Simulation summary

| formula | space group | case | theory | remark | result |
|---|---|---|---|---|---|
| Si0.5Ge0.5(100)-(2×1), with one H on each dimer atom | - | band of the scissor of CH2 bonded to C and N (mixed with the antisymmetric deformation of CH3 bonded to C; 2 modes per cell) at the reacting site after the step Si-H* + Hf(NEtMe)4 → Si-Hf(NEtMe)3* + HNEtMe, 1.2 nm² cell | PBEsol | one random arrangement of the alloy; the product may have lower forms | harmonic freq. (intensity-weighted avg.) 1391 1/cm |
| ferroelectric orthorhombic hafnium oxide | - | Si–C defect pair (Si_Hf–C_O), charge +1, at a 4-fold site of O, C1 symmetry, local vibrational mode: the 2nd highest of 4, mainly a stretch of O-Si | HSE06 at r2SCAN's lattice | its lab check passed, but had no case like this | ν_harm 891 1/cm |
| pristine amorphous InGaZnO4 | - | band of the rock of CH3 bonded to Al (the higher in wavenumber of 2 such; one mode per cell) at the reacting site after the step AlMe2* → AlMe* + Me* (earlier: AlMe3 monomer dissociates at its bond to Me), simulation cell of 1.2 nm² | PBEsol | such values missed their lab check in r2SCAN+rVV10; one small patch, and a learned potential made the glass; the product may have lower forms | ν̃_harm 682 1/cm |
| 4H-silicon carbide | - | Ti–Mg defect pair (Ti_Si–Mg_Si), 4H polytype, charge -2, C1 symmetry, local vibrational mode: the 3rd highest of 5, mostly of atoms other than the defect's Mg, in a phonon gap | r2SCAN | its lab check passed, but had no case like this | ν_harm 704 1/cm; vibrational frequency in the harmonic approximation with magnesium-26 rather than magnesium-24 in the defect center 702 1/cm |
| hydroxylated α-Al2O3(0001) with a bridging OH density of 15.3 nm⁻² | - | band of the Hf-O stretch of OH bonded to Hf (mixed with the symmetric Al-O stretch of OH bonded to two Al and Hf; one mode per cell) at the reacting site after the step O-HfCl3* + H2O → O-HfCl2(OH)* + HCl (earlier: HfCl4 binds at O-H and loses Cl as HCl), simulation cell of 1.4 nm² | r2SCAN+rVV10 | such values missed their lab check in r2SCAN+rVV10; the product may have lower forms; less sure, as it couples to atoms that were held | ν̃_harm 596 1/cm; harmonic frequency with H replaced by D 586 1/cm |
| diamond-cubic germanium | Fd-3m | H–As defect pair (H_i–As_Ge), at the measured lattice, charge 0, C3v symmetry, local vibrational mode: the highest of 2, mainly a stretch of Ge-H | HSE06 | the cell may be too small | vibrational wavenumber in the harmonic approximation using a cell with 64 sites and a single k point 1759 1/cm |
| Ru(0001), with a quarter layer of O in hcp hollows (2×2) | - | band of the antisymmetric deformation of CH3 bonded to C (mixed with the umbrella of CH3 bonded to C; the lower in wavenumber of 2 such; one mode per cell) at the reacting site after the step ZnEt2 → ZnEt* + Et*, simulation cell of 1.0 nm² | r2SCAN+rVV10 | such values missed their lab check in r2SCAN+rVV10; the product may have lower forms | ν̃_harm 1360 1/cm |
| W(110) with no preadsorbed species | - | band of the bend of CH bonded to two C and two W (mixed with the bend of CH bonded to two C and W; C-C stretch of CH bonded to two C and W; the 2nd highest in wavenumber of 5 such; one mode per cell) at the reacting site after the step RuCp2 → Ru(C5H5)* + C5H5*, simulation cell of 1.1 nm² | PBEsol | such values missed their lab check in r2SCAN+rVV10; the product may have lower forms | ν̃_harm 1004 1/cm |
| wurtzite gallium nitride | P6_3mc | Ca–B defect pair (Ca_Ga–B_Ga), charge -1, Cs symmetry, local vibrational mode: the 2nd highest of 8 found about its light atoms | PBEsol at r2SCAN's lattice | the structure may be metastable in r2SCAN | ν_harm 877 1/cm |
| Cu(111) with no preadsorbed species | - | band of the rock of CH3 bonded to Si (mixed with the antisymmetric Si-C stretch of CH3 bonded to Si; the 2nd highest in wavenumber of 3 such; 2 modes per cell) at the reacting site after the step SiMe3(NMe2) → SiMe3* + NMe2*, simulation cell of 0.9 nm² | rev-vdW-DF2 | such values missed their lab check in r2SCAN+rVV10; the product may have lower forms | harmonic freq. (intensity-weighted avg.) 710 1/cm |
| 2H-molybdenum disulfide | - | F–C defect pair (F_S–C_S), 2H polytype, at the measured lattice, charge -1, Cs symmetry, local vibrational mode: the 4th highest of 4, in a phonon gap | r2SCAN | its lab check passed, but had no case like this | ν_harm 261 1/cm; harmonic frequency with ¹³C substituted for ¹²C at the defect C atom 261 1/cm |
| tetragonal strontium titanate | - | H–Al defect pair (H_i–Al_Ti), charge 0, C1 but nearly Cs symmetry, local vibrational mode: the highest of 3, mainly a stretch of O-H | HSE06 at r2SCAN's lattice | the perfect host has unstable modes in r2SCAN | ν_harm 3679 1/cm |
| Ir(111) with no preadsorbed species | - | band of the antisymmetric deformation of CH3 bonded to N (the lower in wavenumber of 2 such; 2 modes per cell) at the reacting site before the step SiMe3* → SiMe2* + Me* (earlier: SiMe3(NMe2) dissociates at its bond to NMe2), simulation cell of 1.0 nm² | rev-vdW-DF2 | such values missed their lab check in r2SCAN+rVV10 | harmonic freq. (intensity-weighted avg.) 1360 1/cm |
| baddeleyite (zirconia) | - | vacancy–Si defect pair (v_O–Si_Zr), charge +2, at a 4-fold site of O and a 3-fold site of O, C1 symmetry, local vibrational mode: the highest of 2, mainly a stretch of O-Si | RPBE at r2SCAN's lattice | its lab check passed, but had no case like this; may lie within the host's longitudinal optical band | ν_harm 825 1/cm |
| hexagonal La2O3 | P-3m1 | Hf on La's site next to interstitial H, charge +2, C1 symmetry, local vibrational mode: the 3rd highest of 3 found about its light atoms, a bend or wag of H across its bond to O | RPBE at r2SCAN's lattice | - | ν_harm 899 1/cm |
| H-passivated Si(100)-2×1 surface made up of H–Si–Si–H dimers | - | band of the skeletal bend at C bonded to three C and N (mixed with the rock of CH3 bonded to C; skeletal bend at Mo bonded to three N and Si; the higher in wavenumber of 2 such; one mode per cell) at the reacting site after the step Si-H* + Mo(NtBu)2(NMe2)2 → Si-Mo(NtBu)2(NMe2)* + HNMe2, simulation cell of 1.2 nm² | rev-vdW-DF2 | the product may have lower forms | ν̃_harm 453 1/cm |
| low-cristobalite SiO2(101) (single-silanol coverage: 4.9 nm⁻²) | - | band of the bend of OH bonded to La and Si (mixed with the bend of OH bonded to Si; Si-O stretch of OH bonded to Si; one mode per cell) at the reacting site before the step La-O-H* + HfCl4 → La-O-HfCl3* + HCl (earlier: LaCp3 binds at O-H and loses Cp as CpH, then H2O replaces the grafted group's Cp with OH, releasing CpH (twice)), simulation cell of 1.6 nm² | rev-vdW-DF2 | such values missed their lab check in r2SCAN+rVV10; other bonds also changed, which the equation doesn't show | ν̃_harm 929 1/cm |
| Al(111) with no preadsorbed species | - | band of the symmetric C-H stretch of CH3 bonded to Al (one mode per cell) at the reacting site after the step SiMe3* → SiMe2* + Me* (earlier: SiMe3(NMe2) dissociates at its bond to NMe2), simulation cell of 1.1 nm² | rev-vdW-DF2 | such values missed their lab check in r2SCAN+rVV10; the product may have lower forms | ν̃_harm 2904 1/cm |
| hydroxylated bixbyite In2O3(111), with 3.4 bridging OH per nm² | - | band of the rock of CH3 bonded to Si (mixed with the antisymmetric Si-C stretch of CH3 bonded to Si; the 3rd highest in wavenumber of 3 such; 2 modes per cell) at the reacting site after the step O-H* + SiMe3(NMe2) → O-SiMe3* + HNMe2, 1.8 nm² cell | r2SCAN+rVV10 | such values missed their lab check in r2SCAN+rVV10; noisy force constants; the product may have lower forms | harmonic freq. (intensity-weighted avg.) 670 1/cm; harmonic frequency with H replaced by D 526 1/cm |
| clean InP(110) | - | band of the symmetric N-C stretch of CH3 bonded to N (one mode per cell) at the reacting site after the step SiMe3(NMe2) → SiMe3* + NMe2*, simulation cell of 1.5 nm² | PBEsol | the product may have lower forms | ν̃_harm 958 1/cm |
| Mo(110) with no preadsorbed species | - | band of the bend of CH bonded to two C and Mo (mixed with the C-C stretch of CH bonded to two C and Mo; the highest in wavenumber of 6 such; one mode per cell) at the reacting site after the step aniline → NHPh* + H* (aniline dissociates at a bond to H), simulation cell of 1.1 nm² | rev-vdW-DF2 | such values missed their lab check in r2SCAN+rVV10; the product may have lower forms | ν̃_harm 1338 1/cm |
| 2H-tungsten diselenide | P6_3/mmc | O–Nb defect pair (O_Se–Nb_W), 2H polytype, at the measured lattice, charge -1, Cs symmetry, local vibrational mode: the 3rd highest of 5 | PBEsol | - | ν_harm 471 1/cm |
| bixbyite yttrium oxide | - | O–H defect pair (O_i–H_i), charge -1, C1 symmetry, local vibrational mode: the 2nd highest of 5, a bend or wag of H across its bond to O | PBEsol at r2SCAN's lattice | - | ν_harm 1709 1/cm |
| fluorinated rutile TiO2(110), with 5.2 terminal F and 5.2 bridging F per nm² | - | band of the symmetric Ti-F stretch of F bonded to two Ti (mixed with the motion of the slab's own bonds; 6 modes per cell), 1.1 nm² cell | PBEsol | such values missed their lab check in r2SCAN+rVV10; one of several forms of this termination; less sure, as it couples to atoms that were held | harmonic freq. (intensity-weighted avg.) 530 1/cm |